Computed values

[DD-RSH-CAM] CuAu-ordered GaAlAs2 in P-4m2, silver-for-aluminum substitution (Ag_Al), alloy with ordered site occupancies (remark: may be too deep): zero phonon line (electron capture at charge -1) = 1.14 eV, relaxation energy (electron capture at charge -1) = 0.14 eV, mean phonon energy (electron capture at charge -1) = 33 meV, lower bound on the Huang Rhys factor (electron capture at charge -1) = 4.2, classical barrier to nonradiative capture (electron capture at charge -1) = 1.85 eV, emission peak if radiative (electron capture at charge -1) = 1.00 eV
[r2SCAN-D4//ωB97X-D3(BJ)] gas-phase dissociative electron attachment e⁻ + MoCp2H2 → MoCp2H + H⁻ (remark: not checked against measurements): thermochemical threshold energy at 0 K = 2.09 eV
[PBEsol] β-Si3N4(0001) with surface densities of 6.0 nm⁻² for NH2 and 6.0 nm⁻² for NH, band of the N-H stretch of weakly hydrogen-bonded NH bonded to two Si (one mode per cell) at the reacting site before the step N-H* + Hf(NMe2)4 → N-Hf(NMe2)3* + HNMe2, lateral cell size 1.5 nm² (remark: not checked against measurements): infrared intensity (per cell, field normal to the surface) = 19 km/mol
[transition-state theory on CCSD(T)//PBE0-D3(BJ)] gas-phase reaction Zn(NEt2)2 → Zn(NHEt)(NEt2) + C2H4 (remark: not checked against measurements): log10 of the high-pressure rate constant in s⁻¹ (200 °C) = -15.5, log10 of the high-pressure rate constant in s⁻¹ (300 °C) = -10.3, log10 of the high-pressure rate constant in s⁻¹ (400 °C) = -6.7
[ωB97M-V//ωB97X-D3(BJ)] gaseous SiBr3: ground-state spin multiplicity = 2
[r2SCAN with a full core hole] amorphous 2:2:1 indium-gallium-zinc oxide, O atom (neighbours Zn at 1.89 Å (which has 4 O), In at 2.05 Å (5 O), In at 2.07 Å (6 O)), pristine structure from quench run 2, 1 eV line broadening, absolute energy scale set by the measured peak of ZnO (remark: such values missed their lab check; a learned potential made the glass): onset of the O K-edge absorption (where the cross-section reaches 0.25 Mb) = 531.13 eV, centroid of the O K-edge absorption (over 528 to 548 eV) = 538.57 eV, peak energy of the O K-edge absorption (1st of 5 peaks) = 532.4 eV, peak energy of the O K-edge absorption (2nd of 5 peaks) = 534.9 eV, peak energy of the O K-edge absorption (3rd of 5 peaks) = 536.9 eV, peak energy of the O K-edge absorption (4th of 5 peaks) = 538.3 eV
[LDA] perovskite (SrHfO3)_8 cell with La occupying 2 of the Sr positions and 1 more left vacant, lowest-energy configuration found, zero stress, space group Pm, pseudocubic axes with a ≤ b ≤ c (remark: the same calculation in PBEsol on the r2SCAN+rVV10 structure missed its lab check): optical permittivity along a = 4.50, optical permittivity along b = 4.52, optical permittivity along c = 4.54
[RPBE ΔSCF on r2SCAN+rVV10 geometries] bare RuAl(110), I atom (in ISi; bonded to Si) of reacted SiI4 (split into ISi (on Ru) and 3 × I (on Ru)), coverage 1.00 per nm² (remark: its lab check passed, but had no case like this; other products may be lower; a charge-transfer final state, so the main line may lie higher): core-level I 3d5/2 binding energy (from the Fermi level, calibrated to one measured line) = 619.66 eV